Computed values

crystal  symmetry  case  method  remark  calculated E<sub>gap</sub> [eV]  measured
scandium nickel oxide ScNiO<sub>3</sub>  No. 62  spins alternating (010) planes  DFT-HSE06  -  1.68  -
tungsten sulfide W<sub>2</sub>S<sub>3</sub>  No. 11  -  DFT-HSE06  -  0.00  -
Ag<sub>5</sub>Zn<sub>4</sub>Al intermetallic  No. 123  -  HSE12+SOC  -  0.00  -
Ag2Cu2Zn  R-3m  -  DFT-HSE06  -  0.00  -
MgZn<sub>5</sub>Se<sub>2</sub>Te<sub>4</sub>  No. 156  -1.2% biaxial strain in the (0001) plane  DFT-HSE06  -  1.62  -
CsSnI<sub>2</sub>Br perovskite  No. 123  -  optB86b-vdW  -  0.37  CsSnI2Br (phase not stated): optical gap = 1.37 eV (Tauc plot)
Pt<sub>2</sub>HgSn<sub>4</sub> intermetallic  No. 166  -  DFT-HSE06  -  0.00  -
Sn<sub>2</sub>Ge<sub>2</sub>SeTe<sub>3</sub>  No. 139  -  DFT-HSE06  -  0.00  -
Co<sub>2</sub>InAg<sub>3</sub>Ru<sub>4</sub> intermetallic  No. 38  on the lattice of Co2InAg3Cu4  DFT-HSE06  -  0.00  -
calcium lead hafnium oxide CaPb<sub>2</sub>Hf<sub>3</sub>O<sub>9</sub>  No. 65  at 3 GPa  DFT-PBEsol  -  2.98  -
scandium aluminum gallium oxide Sc<sub>6</sub>AlGaO  No. 119  -  SCAN  -  0.00  -
GeH<sub>3</sub>BCl<sub>5</sub>NSi  No. 11  -  B3LYP  -  6.62  -
Ga<sub>6</sub>PAs<sub>5</sub>  No. 8  -1% biaxial strain in the (010) plane  HSE06@PBE  -  1.52  -
Ga2SeSTe  Cc  shear strain of +1.5% between the [010] and [001] directions  B1WC  -  2.77  -
Sr<sub>2</sub>CuP<sub>2</sub>O<sub>8</sub>  No. 12  -  rSCAN  -  1.26  -
V6Ga2C  I4/mmm  -0.75% biaxial strain in the (100) plane  DFT-PBEsol  -  0.00  -
C12H16Cl2AuN4O2  P-1  at 2 GPa  r2SCAN+D4  -  0.00  -
PbC2O4  C2/c  -  DFT-HSE06  -  4.24  -
NiPtBi2O8  P2/m  -  DFT-HSE06  -  0.00  -
KScSSe  No. 160  -  LC-ωPBE  -  7.25  -
CoAu<sub>7</sub> intermetallic  No. 139  -  DFT-HSE06  -  0.00  -
Ag7Zn3  C2/m  -2% biaxial strain in the (001) plane  DFT-PBEsol  -  0.00  -
Bi<sub>2</sub>Al<sub>2</sub>Te<sub>3</sub>S<sub>3</sub>  No. 6  -  sX-LDA  -  0.69  -
MgCd3Zn2S6  P3m1  -3% biaxial strain in the (11-20) plane  revM06  -  3.98  -
barium iron platinum phosphide BaFePtP<sub>2</sub>  No. 22  -  optB88-vdW  -  0.00  -
NaRuBiSbO<sub>6</sub>  No. 146  -1.2% biaxial strain in the (0001) plane  PBEsol+DMFT  -  0.77  -
KNaNb2S6  Pmm2  -  DFT-HSE06  -  0.38  -
UV<sub>2</sub> intermetallic  No. 227  +4.5% uniaxial strain along [001]  PBEsol+SOC  -  0.00  -
Ti<sub>3</sub>TaC<sub>2</sub>N<sub>2</sub>  No. 166  +2.25% biaxial strain in the (10-10) plane  DFT (LDA)  -  0.00  -
Hf<sub>3</sub>ZrCN<sub>2</sub>  No. 160  +3% uniaxial strain along [11-20]  DFT-PBEsol  -  0.00  -
cobalt nickel oxide CoNi<sub>5</sub>O<sub>8</sub>  No. 216  +2% biaxial strain in the (111) plane  DFT-HSE06  doubtful  0.00  -
C<sub>10</sub>H<sub>6</sub>Se<sub>2</sub>  No. 2  at 0.5 GPa  r2SCAN+D3(BJ)  -  2.26  -